| formula | symmetry | system | functional | result |
|---|---|---|---|---|
| MoW3Ge4Si4 | I4mm | In_Si (next to 5 Ge, 1 Mo and 4 W), 25% In doping | rev-vdW-DF2 | electronic density of states near the Fermi level (within about 0.4 eV) 0.284 states/eV per atom |
| SnGeSSe(11-20) surface | R3m | slab thickness = 8.0 Å | HSE06@PBE | computed electronic band gap 1.38 eV |
| In3GaAlN5 | R3m | V_In[0] (site 2 of 3), 30-atom supercell | GGA-PBE | net spin magnetisation per cell 2.924 Bohr magnetons; largest single-site spin moment (m_max) 0.471 Bohr magnetons |
| WGeSi(001) surface | Cmcm | slab thickness = 7.0 Å | GGA-PBE | specific surface energy 1.84 J/m² |
| PdZnAl4 | R-3m | - | PET-MAD-S 1.6 (machine-learned potential) | ΔH_f -0.35 eV atom⁻¹ |
| Bi2SSeTe | R3m | isolated sheet, 1 monolayer | LDA | ΔH_f -0.28 eV atom⁻¹ |
| Se | P3121 | Cu_i[0], 27-atom supercell, elemental reference states | PBE+D3(BJ) | ΔE_f 1.39 eV |
| Nb2TiC3 | P-3m1 | N_C (next to 6 Nb), 16.7% N doping | GGA-PBE | electronic density of states near the Fermi level (within about 0.4 eV) 0.374 states/eV per atom |